Relaxed structures from a DFT study of these cases:
- bulk wurtzite AlN; stress-free
- bulk fcc Ni; stress-free
- a shorted capacitor of wurtzite AlN (0001) between Ni(001) electrodes; 8 cation planes thick, fcc Ni strained to fit the film, abrupt single-domain model

They can include metastable forms, forms that only their symmetry keeps from distorting, and reference structures, such as a clean host or a free molecule. Many lattices were held, and may come from another functional. Learned potentials proposed many of the starting structures, and made any amorphous part.

A periodic stack of film and electrode (80 Al, 80 N and 90 Ni atoms, net moment 60.3 μB), relaxed in r2SCAN+rVV10 with its third lattice vector free:
250
Lattice="0 5.3705 0 -15.5034 0 0 6.3654 -1.3203 31.1629" pbc="T T T"
Al -15.452 0.08 0.004
Al -7.642 2.691 0.015
Al -1.499 2.761 0.023
Al -6.099 0.029 0.056
Al -3.039 0.061 0.051
Al -4.573 2.739 0.068
N -9.226 0.04 1.873
N -3.017 0.039 1.945
N -12.328 0.062 1.862
N 0.091 0.07 1.903
N -13.86 2.743 1.856
N -10.771 2.738 1.853
N -7.674 2.711 1.913
N -1.478 2.748 1.928
N -6.123 0.041 1.952
N -4.556 2.73 1.957
Al -10.773 0.948 2.462
Al -7.675 0.929 2.505
Al -4.567 0.937 2.523
Al -13.869 0.961 2.478
Al -1.467 0.954 2.5
Al -12.32 3.637 2.457
Al -9.221 3.62 2.476
Al -6.121 3.616 2.51
Al -3.015 3.631 2.536
Al 0.086 3.64 2.47
N -10.77 0.944 4.359
N -7.678 0.935 4.396
N -4.568 0.938 4.416
N -1.463 0.945 4.397
N -13.863 0.951 4.372
N -12.316 3.632 4.356
N -9.224 3.626 4.373
N -6.124 3.619 4.405
N -3.015 3.628 4.423
N 0.092 3.631 4.374
Al -12.318 0.049 4.96
Al -9.227 0.043 4.972
Al -6.121 0.041 4.986
Al -3.012 0.05 4.995
Al 0.09 0.05 4.969
Al -13.865 2.738 4.965
Al -10.773 2.732 4.961
Al -7.676 2.728 4.98
Al -4.569 2.73 4.995
Al -1.457 2.735 4.983
N -12.317 0.045 6.857
N -9.224 0.044 6.866
N -6.12 0.045 6.881
N -3.012 0.049 6.888
N 0.09 0.047 6.867
N -13.864 2.733 6.861
N -10.771 2.729 6.858
N -7.673 2.73 6.874
N -4.567 2.732 6.888
N -1.458 2.733 6.879
Al -13.866 0.942 7.455
Al -10.771 0.941 7.456
Al -7.672 0.939 7.461
Al -4.567 0.94 7.468
Al -1.459 0.942 7.466
Al -12.318 3.627 7.455
Al -9.223 3.625 7.458
Al -6.12 3.625 7.467
Al -3.012 3.626 7.467
Al 0.09 3.628 7.461
N -10.771 0.941 9.352
N -7.671 0.939 9.356
N -4.566 0.939 9.363
N -1.461 0.94 9.362
N 1.636 0.941 9.352
N -12.318 3.626 9.352
N -9.222 3.625 9.353
N -6.118 3.624 9.361
N -3.013 3.624 9.363
N 0.088 3.627 9.358
Al -12.32 0.045 9.945
Al -9.221 0.045 9.945
Al -6.118 0.045 9.947
Al -3.014 0.045 9.95
Al -10.77 2.73 9.945
Al -7.67 2.73 9.945
Al 1.636 2.729 9.947
Al 0.087 0.045 9.952
Al -4.565 2.73 9.95
Al -1.463 2.731 9.952
N -12.321 0.043 11.841
N -9.221 0.044 11.84
N -6.118 0.046 11.843
N -3.016 0.046 11.847
N 0.086 0.043 11.85
N -10.771 2.729 11.842
N -7.671 2.731 11.84
N -4.567 2.731 11.847
N -1.465 2.73 11.849
N 1.634 2.727 11.844
Al -10.772 0.938 12.431
Al -7.67 0.941 12.428
Al -4.568 0.941 12.437
Al -1.467 0.939 12.439
Al 1.635 0.939 12.441
Al -12.321 3.624 12.433
Al -9.22 3.625 12.43
Al -6.12 3.626 12.431
Al -3.016 3.627 12.439
Al 0.085 3.623 12.443
N -10.773 0.938 14.326
N -7.673 0.946 14.321
N -4.571 0.944 14.334
N -1.468 0.941 14.335
N 1.636 0.94 14.339
N -12.323 3.624 14.327
N -9.221 3.629 14.327
N -6.124 3.629 14.325
N -3.018 3.631 14.335
N 0.085 3.623 14.341
Al -12.319 0.039 14.923
Al -6.127 0.048 14.916
Al 0.082 0.046 14.926
Al -9.218 0.052 14.911
Al -3.021 0.051 14.929
Al -10.772 2.73 14.909
Al -7.67 2.732 14.917
Al -4.573 2.739 14.918
Al -1.471 2.73 14.93
Al 1.637 2.73 14.932
N 0.084 0.046 16.82
N 3.19 0.031 16.826
N -9.214 0.055 16.808
N -6.134 0.053 16.809
N -3.029 0.061 16.831
N -10.765 2.724 16.8
N -7.674 2.737 16.82
N -1.476 2.733 16.828
N 1.642 2.728 16.837
N -4.581 2.751 16.811
Al -10.764 0.933 17.438
Al 1.645 0.934 17.445
Al -4.599 0.965 17.433
Al -9.225 3.64 17.423
Al 0.078 3.623 17.442
Al -1.468 0.937 17.464
Al -7.669 0.955 17.475
Al -6.136 3.636 17.466
Al -3.031 3.644 17.455
Al 3.211 3.607 17.472
Ni -9.252 0.676 19.638
Ni -8.19 2.838 19.633
Ni -7.138 -0.378 19.667
Ni -1.972 -0.378 19.742
Ni 3.129 -0.377 19.668
Ni -11.337 1.774 19.707
Ni -6.089 1.774 19.671
Ni 2.08 2.816 19.686
Ni -10.306 3.903 19.688
Ni -5.046 3.928 19.726
Ni -4.019 0.703 19.787
Ni 1.058 0.668 19.795
Ni -0.948 1.788 19.779
Ni -2.998 2.84 19.786
Ni 0.055 3.921 19.837
Ni -7.687 1.227 21.432
Ni -9.756 2.299 21.433
Ni -6.646 3.383 21.446
Ni -8.726 4.445 21.425
Ni -3.528 -0.91 21.537
Ni -10.804 0.157 21.453
Ni -5.61 0.165 21.478
Ni 2.638 1.229 21.507
Ni -4.575 2.312 21.511
Ni 3.658 3.379 21.475
Ni 1.623 4.45 21.54
Ni -0.45 0.167 21.579
Ni -2.492 1.242 21.556
Ni 0.59 2.307 21.567
Ni -1.472 3.392 21.576
Ni -7.179 -0.386 23.253
Ni 3.168 -0.372 23.331
Ni -9.247 0.688 23.252
Ni -4.057 0.707 23.322
Ni -6.141 1.767 23.269
Ni 4.196 1.773 23.287
Ni -8.212 2.835 23.252
Ni -3.022 2.856 23.349
Ni -10.28 3.914 23.259
Ni -5.1 3.923 23.296
Ni -1.987 -0.363 23.382
Ni 1.115 0.71 23.371
Ni -0.951 1.789 23.39
Ni 2.142 2.854 23.358
Ni 0.087 3.939 23.379
Ni -8.733 -0.937 25.062
Ni -3.542 -0.9 25.144
Ni 4.714 0.148 25.111
Ni -5.623 0.156 25.073
Ni -7.696 1.211 25.057
Ni -9.766 2.296 25.079
Ni -4.583 2.317 25.102
Ni -6.663 3.37 25.058
Ni 3.693 3.386 25.144
Ni 1.638 -0.889 25.202
Ni -0.432 0.182 25.199
Ni -2.506 1.258 25.172
Ni 2.668 1.252 25.165
Ni 0.604 2.332 25.209
Ni -1.467 3.407 25.179
Ni -7.153 -0.427 26.857
Ni -9.257 0.666 26.853
Ni -4.101 0.722 26.908
Ni -6.136 1.747 26.864
Ni -8.203 2.805 26.855
Ni -5.128 3.916 26.876
Ni 5.262 3.899 26.942
Ni 3.206 -0.363 26.988
Ni -2.017 -0.335 26.988
Ni 1.121 0.729 27.029
Ni -0.962 1.816 26.995
Ni 4.239 1.768 26.966
Ni -3.049 2.888 26.971
Ni 2.145 2.877 27.013
Ni 0.063 3.947 27.03
Ni -7.709 1.18 28.521
Ni -8.627 -0.912 28.656
Ni -3.637 -0.847 28.686
Ni -2.57 1.292 28.732
Ni -4.639 2.316 28.699
Ni -6.691 3.251 28.73
Ni 1.661 -0.849 28.813
Ni -5.695 0.098 28.799
Ni 4.805 0.098 28.786
Ni -0.478 0.202 28.791
Ni 2.733 1.267 28.829
Ni 0.564 2.344 28.814
Ni 5.868 2.326 28.787
Ni 3.742 3.354 28.78
Ni -1.583 3.465 28.946
N -7.529 -0.352 30.48
N -4.417 -0.373 30.532
N -2.798 2.278 30.547
N -5.932 2.35 30.505
N -1.27 -0.432 30.58
N 3.32 2.326 30.566
N 1.79 -0.367 30.697
N 4.86 -0.345 30.679
N -9.091 2.336 30.656
N 0.254 2.297 30.716
Al -5.966 -1.252 31.132
Al -2.862 -1.283 31.142
Al -7.515 1.445 31.111
Al -4.385 1.418 31.115
